DFT results

[harmonic transition-state theory on r2SCAN+rVV10//rev-vdW-DF2] reaction Ir(EtCp)(cod)* → Ir(cyclo[CCH2CH2CHCHCH2CH2CH])(EtCp)* + H* on Ir(111) precovered with 3.7 NH per nm², 1.61 nm² cell, cod: 1,5-cyclooctadiene (remark: the same calculation in rev-vdW-DF2 missed its lab check on clean surfaces' barriers; the search may have missed a lower arrangement of the layer; any barrier to entering the layer is left out; may be too fast, as any rise to the separated fragments isn't counted): log₁₀ of the reaction probability per gas-surface collision at 300 °C, without blocking by the layer = 0.0